First-principles data

Q: What does PBE0-D3(BJ) give for the gas-phase reaction Lu(OMe)3 → LuH(OMe)2 + HCHO (remark: not checked against measurements; the saddle lies below the separated products)?
A: The enthalpy of activation at 298 K (one step) is 173.3 kJ/mol and the ΔS‡ (298 K, 1 bar), one step is -19 J/(mol K).

Task: estimate the B2GP-PLYP-D3(BJ)//ωB97X-D3(BJ) result for gaseous WCl(OH) (name: chloro(hydroxo)tungsten) (remark: the singlet is spin-contaminated, so the true gap is probably about twice this; a ground state's spin is unsure).
Answer: singlet–triplet electronic energy gap (ES − ET) 0.28 eV